Calculated properties

Within PET-MAD-S 1.6 (machine-learned potential), silver scandium selenide (AgScSe₂) [I4̄2d, no. 122] (in the unit cell of AgInSe₂) is found to have a frequency of the lowest Γ-point optical mode (negative values denote imaginary frequencies) of 16.85 cm-1.
Within RPA@PBEsol, TiAgAu intermetallic [I4mm, no. 107] (remark: doubtful: it includes the strain energy of another functional's geometry) is found to have an enthalpy of formation of -0.24 eV per atom.